Simulation summary

GaAs1−xPx (x = 0.4375)/In0.0625Al0.4375Ga0.5As heterostructure grown on AlAs(001)
functional: HSE06+SOC
electron barrier from the first layer into the second: 0.090 eV
hole barrier from the first layer into the second: 0.114 eV
computed first layer's gap: 1.633 eV
computed second layer's gap: 1.836 eV

Si/Si1−xGex (x = 0.125) heterostructure grown on Si0.75Ge0.25(110)
functional: HSE06+SOC
electron barrier from the first layer into the second: 0.066 eV
hole barrier from the first layer into the second: -0.068 eV
computed first layer's gap: 1.052 eV
computed second layer's gap: 1.051 eV

CdS/InxGa1−xAs (x = 0.5) heterostructure grown on InP(110)
functional: HSE06+SOC
remark: this method failed a lab check: barrier for electrons
electron barrier from the first layer into the second: -0.053 eV

In0.375Al0.5625Ga0.0625P/InxGa1−xAs (x = 0.3125) heterostructure grown on GaAs(001)
functional: HSE06+SOC
electron barrier from the first layer into the second: -0.365 eV
hole barrier from the first layer into the second: -0.890 eV
computed first layer's gap: 2.133 eV
computed second layer's gap: 0.878 eV

In0.1875Al0.8125As/Ge on GaAs(110)
functional: HSE06+SOC
remark: this method failed a lab check: barrier for electrons
electron barrier from the first layer into the second: -0.090 eV

In0.6875Al0.3125As0.6875Sb0.3125/AlxGa1−xSb (x = 0.375) heterostructure grown on GaSb(110)
functional: HSE06+SOC
electron barrier from the first layer into the second: 0.779 eV
hole barrier from the first layer into the second: -0.335 eV
computed first layer's gap: 0.603 eV
computed second layer's gap: 1.047 eV

Zn0.1875Cd0.0625Mg0.75Te/InSb heterostructure grown on InSb(110)
functional: HSE06+SOC
remark: this method failed a lab check: barrier for electrons
electron barrier from the first layer into the second: -1.082 eV

AlxGa1−xAs (x = 0.125)/InxAl1−xAs (x = 0.125) heterostructure grown on GaAs(001)
functional: HSE06+SOC
electron barrier from the first layer into the second: 0.069 eV
hole barrier from the first layer into the second: 0.360 eV
computed first layer's gap: 1.439 eV
computed second layer's gap: 1.869 eV